According to PBEsol, migration of the complex of substitutional Cl and a vacancy on Al sites along the Σ3 (111) symmetric tilt grain boundary about [11̄0] in CsCl-structured RhAl (remark: not checked against measurements) has a migration energy along [11̄0] of 1.82 eV, a migration energy along [112̄] of 1.82 eV, a lowest activation energy for migration along the boundary minus that in the bulk of -0.33 eV and a migration barrier in the easiest direction minus the bulk's, plus the segregation energy of -2.08 eV.
At the r²SCAN+rVV10//rev-vdW-DF2 level, the reaction HCOOH* → COOH* + H* on Mo(321) precovered with 2.7 CH2CHCH2 per nm² (1.11 nm² cell) (remark: not checked against measurements) shows a ΔE of reaction with adsorbates at infinite separation of -0.57 eV.
At the PBEsol on HSE06 geometries level, aluminum incorporated on the titanium sublattice next to magnesium incorporated on the titanium sublattice (AlTi–MgTi) in rutile (titanium dioxide) (charge 0, spin 1/2, about C1 symmetry, nucleus: Ti with 6 O at 1.80 to 2.11 Å, 3.93 Å from the atom with the most spin) (remark: a lower, rearranged state exists; the sign means little, as η is near 1) shows a nuclear quadrupole coupling constant C_Q of ⁴⁷Ti of -19.6 MHz.
At the RPBE on r²SCAN+rVV10 geometries level, one vanadium atom on an unsupported, defect-free monolayer of 1T-SnS₂ (remark: the same calculation in r2SCAN+rVV10 missed its lab check; may not be converged; a lower state that displaces an atom of the sheet isn't counted) shows a binding energy at the most stable site, relative to the free atom (positive = bound) of 4.33 eV.
According to r²SCAN on HSE06 geometries, P on Si's site next to Sc on Si's site in 4H-SiC (P63mc) (4H polytype, charge +1, spin 1/2, on the quasi-cubic site of Si and the quasi-cubic site of Si, about C1 symmetry, nucleus: Si with 4 C at 1.86 to 1.90 Å, 1.88 Å from the atom with the most spin) has an integrated spin magnetization in the atom's Voronoi volume of 0.002 electrons.
According to r²SCAN+rVV10, the etch step SOCl2(g) → Cl (on 1 Sn) + SOCl (on 1 O and 1 Sn) (SOCl2 breaking its S-Cl bond) on bare rutile SnO2(110) (1.29 nm² cell) (remark: sensitive to the slab's thickness; charges from the smooth valence density) has a total Bader charge of the gas-derived atoms in the adsorbed product state of 0.10 e.
According to ωB97M-V/SMD//B3LYP-D4, NH₂O⁻-induced rupture of the Si–H bond of SiF₃-H in aqueous media (3 additional explicit water molecules, 1 M etchant, associative mechanism) (remark: this method missed its lab check) has a Gibbs energy of the fourth transition state relative to the separated reactants (Si-H breaks and H transfer, 25 °C) of -37.4 kJ/mol and a Gibbs energy ΔG of the post-reactive complex relative to the reactants at infinite separation (25 °C) of -156.3 kJ mol⁻¹.
At the r2SCAN level, Cl_O in amorphous In-Ga oxide (In:Ga = 1:5) (remark: a learned potential made the glass; not checked against measurements; the sites that gave a value needn't be typical) shows an RMS deviation of the O vacancy filling reaction energy from its site average (source ½Cl₂, q = +2 unfilled and +1 filled, electron chemical potential at the CBM) of 0.71 eV.